Calculated properties

Within GGA-PBEsol, TaWCN [Cm] (+4.5% uniaxial strain along [010]) is found to have a longest center-to-vertex distance in the W coordination polyhedron of 2.241 Å and a mean transverse strain ε_trans of -0.975 %.
HfWO4 [Cmmm] (-1.5% biaxial strain in the (001) plane) was studied in r2SCAN meta-GGA, where its longest center-to-vertex distance in the W coordination polyhedron equals 2.050 Å and its ε⊥ (normal to the (001) plane) equals 1.837 %.
Within GGA-PBEsol, WPtPd [Imm2] (-3.6% biaxial strain parallel to (001)) is found to have a longest center-to-vertex distance in the W coordination polyhedron of 2.859 Å and an ε⊥ (normal to the (001) plane) of 3.106 %.
Ti2W5 [Fmmm] (+1.5% strain applied along the [001] axis) was studied in GGA-PBEsol, where its longest center-to-vertex distance in the W coordination polyhedron equals 2.764 Å and its mean transverse strain ε_trans equals -0.425 %.
NbWMo2Se8 [Pmm2] was studied in PBE+D3(BJ), where its longest center-to-vertex distance in the W coordination polyhedron equals 2.538 Å.
WMo2VS8 [Imm2] was studied in r2SCAN+D3(BJ), where its longest center-to-vertex distance in the W coordination polyhedron equals 2.395 Å.
Within PBE+D3(BJ), TiWMo2Se6Te2 [Cm] (+0.5% biaxial strain parallel to (100)) is found to have a longest center-to-vertex distance in the W coordination polyhedron of 2.737 Å and an ε⊥ (normal to the (100) plane) of -0.231 %.
Within rev-vdW-DF2, WTiMo2Te8 [Cm] (+1% biaxial strain in the (100) plane) is found to have a longest center-to-vertex distance in the W coordination polyhedron of 2.749 Å and an ε⊥ (normal to the (100) plane) of -0.882 %.
WMo [Ama2] (-0.8% biaxial strain parallel to (010)) was studied in r2SCAN meta-GGA, where its longest center-to-vertex distance in the W coordination polyhedron equals 3.103 Å and its ε⊥ (normal to the (010) plane) equals 0.747 %.
Within DFT-LDA, WTeO3Se3 [Cmm2] (at 1 GPa) is found to have a longest center-to-vertex distance in the W coordination polyhedron of 1.829 Å and a dilatation ΔV/V of -3.106 %.
Within PBE+D3(BJ), WMoS2Se2 [Cm] (+1.2% strain applied along the [001] axis) is found to have a longest center-to-vertex distance in the W coordination polyhedron of 2.538 Å and a mean transverse strain ε_trans of -0.270 %.
Within GGA-PBEsol, Na6SiWO8 [P2] (+0.5% biaxial strain parallel to (100)) is found to have a longest center-to-vertex distance in the W coordination polyhedron of 1.879 Å and an ε⊥ (normal to the (100) plane) of -0.257 %.
Within GGA-PBE, Bi2TiWO8 [C2] (+2.4% strain applied along the [010] axis) is found to have a longest center-to-vertex distance in the W coordination polyhedron of 1.890 Å and a mean transverse strain ε_trans of -0.329 %.
WGeO4 [Pnna] (-1% biaxial strain in the (010) plane) was studied in r2SCAN meta-GGA, where its longest center-to-vertex distance in the W coordination polyhedron equals 2.052 Å and its ε⊥ (normal to the (010) plane) equals 0.420 %.
W3MoO12 [Pmm2] (-2.4% biaxial strain parallel to (001)) was studied in GGA-PBE, where its longest center-to-vertex distance in the W coordination polyhedron equals 1.887 Å and its ε⊥ (normal to the (001) plane) equals 4.058 %.
W3VS8 [Imm2] was studied in PBE+D3(BJ), where its longest center-to-vertex distance in the W coordination polyhedron equals 2.407 Å.